Calculations on NaBaHgBi (space group F-43m) (+1% biaxial strain in the (111) plane) with r²SCAN yield an electron effective mass of 0.19 m_0.

Calculations on Ti3SiB (space group Cmcm) with optPBE-vdW yield a V/N of 14.4 A^3/atom.

Calculations on Pd5AuBi4 (space group Immm) (+0.75% shear strain between [010] and [001]) with r²SCAN yield a DOS within ~0.2 eV of EF of 0.444 states/eV per atom, a strain-induced change in total energy of 0.054 meV per atom and a shear stress component of 0.106 GPa.

Calculations on HgPbSTe (space group R3m) with SevenNet-0 (machine-learned potential) yield a stiffness matrix element C44 of 2.22 GPa and a Poisson's ratio (Hill) of 0.404.

With r²SCAN, we obtain for Na2LiCu3Si6 (space group R32) a mass per unit volume of 2.651 g/cm³, a mean nearest-neighbor separation of 2.453 Å, a unit cell dimension a of 6.825 Å, a cell length c of 19.20 Å and a Si-site bond distance averaged over the first neighbor shell of 2.265 Å.

With r²SCAN, we obtain for Pb3SnMgTe5 (space group R3m) (-3% uniaxial strain along [11-20]) an electron effective mass of 0.24 m_0.

Calculations on ordered Zr0.875Ti0.125Si (space group Cm) with r²SCAN yield a mass per unit volume of 5.455 g/cm³, a mean nearest-neighbor separation of 2.578 Å, a unit cell dimension a of 10.56 Å, a lattice parameter b of 7.549 Å, a cell length c of 6.955 Å and a lattice angle β of the conventional cell of 90.23 degrees.

Calculations on Y6In3O2 (space group I4/mmm) (+0.8% biaxial strain in the (001) plane) with r²SCAN yield a lattice strain perpendicular to the (001) planes of -0.705 %.